Zn4CdSe4Te (Imm2)
functional: PBEsol
ΔHf: -0.6 eV/atom

RhIr3Cr12 (Fm-3)
functional: PBEsol
atomic volume: 12 Å^3/atom

Zn2Ir2LaB (P4/mmm), neutral vacancy on the La sublattice, 24-atom cell, from the pure elements
functional: PET-OMAD-S (machine-learned potential)
formation enthalpy: 3.2 eV

TiMo3S6Se2 (Pmm2), neutral Se vacancy, 48-atom cell, from the pure elements
functional: OFR2
remark: doubtful: it includes the strain energy of another functional's geometry
formation enthalpy: 2.9 eV